Calculated properties

1. TaSiC$_2$ (11$\bar{2}$0) surface (R3m, rhombohedral), film thickness 8.0 Å: rev-vdW-DF2 (remark: doubtful: it includes the strain energy of another functional's geometry) surface energy per unit area 2.13 J m-2
2. MoTiS$_3$Se (P3m1, trigonal), neutral Mo on the Se site (next to 3 Mo), 36-atom host supercell, chemical potentials taken from the elemental phases: PET-OMAD-S (machine-learned potential) (remark: doubtful: it includes the strain energy of another functional's geometry) energy of formation 3.47 eV